Simulation summary

- the Σ11 (113)[1-10] symmetric tilt grain boundary in diamond-cubic Si: r2SCAN (remark: from thin grains and few k-points, so it can be tenths of an eV off) highest occupied level relative to the bulk valence band maximum -0.08 eV, lowest empty level relative to the bulk conduction band minimum 0.12 eV
- Σ19 (116)[1-10] symmetric tilt grain boundary in rock-salt MgO: PBEsol (remark: from thin grains and few k-points, so it can be tenths of an eV off) highest occupied level relative to the bulk valence band maximum 0.72 eV, lowest empty level relative to the bulk conduction band minimum -1.30 eV
- (212) twin boundary in rutile SnO2: PBEsol (remark: from thin grains and few k-points, so it can be tenths of an eV off; the two grains' band edges are offset, which narrows the gap) highest occupied level relative to the bulk valence band maximum -0.07 eV, lowest empty level relative to the bulk conduction band minimum 0.00 eV
- Σ43 (335)[1-10] symmetric tilt grain boundary in diamond-cubic C: r2SCAN (remark: from thin grains and few k-points, so it can be tenths of an eV off) highest occupied level relative to the bulk valence band maximum -0.27 eV, lowest empty level relative to the bulk conduction band minimum -0.34 eV